First-principles data

Task: estimate the PBE result for HfLi2Ta in Pmm2.
Answer: E_f 0.37 eV atom⁻¹

Task: estimate the PBEsol result for ScInN2 in P4/mmm (-1% uniaxial strain along [100]).
Answer: unit-cell edge length c 4.624 angstrom, D_calc 6.564 g/cm³, mean nearest-neighbour distance 2.267 angstrom, shortest bond length from N to its first coordination sphere 2.267 angstrom, maximum first-shell bond length around nitrogen 2.312 angstrom and average strain perpendicular to the loading direction 0.236 %

Q: What does PBE give for ordered HgSe0.25Te0.75 in P-43m (under uniaxial strain of -1.2% in the [111] direction) (remark: without LO-TO splitting)?
A: The highest phonon wavenumber at q = 0 (without LO–TO splitting) is 138 1/cm.

Q: What does rigid-ion Morse (force field) give for ordered Ge0.25Si0.75O2 in P2/m ((001) biaxial strain, ε∥ = +3%, ε⊥ = 0)?
A: The strain-induced change in total energy is 33.70 meV per atom and the avg. in-plane stress (+ = tension) is 19.58 GPa.

Task: estimate the WC result for sodium nickel fluoride (NaNiF3) in Cmcm (remark: doubtful: it includes the strain energy of another functional's geometry).
Answer: E_f -2.08 eV atom⁻¹

Task: estimate the PBE result for GePd3 in Pm-3m (remark: doubtful).
Answer: density of states within about 0.2 eV of the Fermi energy 0.278 states/eV per atom

Task: estimate the PET-OMat-S+D3(BJ) (machine-learned potential) result for ordered Sc0.2Ga0.4Al0.4N in Cm.
Answer: energy relative to the C2/m ordering -1.123 meV per atom

Q: What does LDA give for CuGaTi2O6 in P4/mmm?
A: The calculated energy gap is 0.00 eV.

Q: What does LDA give for ScBi2SbTe6 in R3m (+2.4% biaxial strain in the (0001) plane)?
A: The conduction-band effective mass is 0.27 m_0.

Q: What does PET-MAD-S 1.6+D3(BJ) (machine-learned potential) give for InN3Sc2 in P-3m1?
A: The K0 is 201 GPa.

Task: estimate the PBE result for Ge2TaTi in R-3m.
Answer: ρ0λ within the basal plane 12.88 10⁻¹⁶ Ω m² and ρ0λ along c 15.03 10⁻¹⁶ Ω m²

Task: estimate the r2SCAN result for ZnGe2O5 in P-1.
Answer: mean atomic volume 10.4 A^3/atom

Task: estimate the PBEsol result for LuO14Sc5Ta2 in C2 (under biaxial strain of +1.2% in the (001) plane).
Answer: conduction-band effective mass 1.67 m_0

Task: estimate the PBEsol result for ordered Ge2.5Si0.5N4 in I-4 ((001) biaxial strain, ε∥ = +2.4%, ε⊥ = 0).
Answer: strain-induced change in total energy 16.76 meV per atom and avg. in-plane stress (+ = tension) 10.06 GPa

Task: estimate the PBE result for Bi2CdS4 in I-42d (P = 4 GPa).
Answer: (V − V0)/V0 -8.939 %

Task: estimate the PBEsol result for GeO8Sn2Zn2 in C2/m (using the Cd2Sn2GeO8 cell parameters).
Answer: conduction-band effective mass 0.17 m_0

Q: What does r2SCAN give for cubic Laves phase CaPd2?
A: The density of states within about 0.2 eV of the Fermi energy is 0.495 states/eV per atom.

Q: What does PBEsol give for Ge2SbV in R3m?
A: The density of states within about 0.2 eV of the Fermi energy is 0.750 states/eV per atom and the average vF is 2.508 10⁵ m/s.

Q: What does r2SCAN give for O4PTa in Cmmm?
A: The mean atomic volume is 9.5 A^3/atom.

Q: What does r2SCAN give for Bi2I3P3Sb2 in Cm (remark: doubtful: it includes the strain energy of another functional's geometry)?
A: The E_f is 0.12 eV atom⁻¹.

Q: What does r2SCAN give for GeO7SiY2 in Cm (under uniaxial strain of -2% in the [010] direction)?
A: The strain-induced change in total energy is 1.729 meV per atom and the uniaxial stress (+ tensile, − compressive) is -1.835 GPa.

Task: estimate the PBEsol result for Hf2IPSi2 in P4mm (under uniaxial strain of +2% in the [001] direction).
Answer: mean atomic volume 19.0 A^3/atom

Task: estimate the PBE+U result for Mn4Ni3O12Sr in Im-3.
Answer: length of lattice vector a 7.402 angstrom

Task: estimate the non-SCC DFTB+LJ (tight binding) result for a sheet of MoS2 (-0.5% uniaxial strain along a shortest lattice vector) (remark: without LO-TO splitting).
Answer: highest phonon wavenumber at q = 0 (without LO–TO splitting) 728 1/cm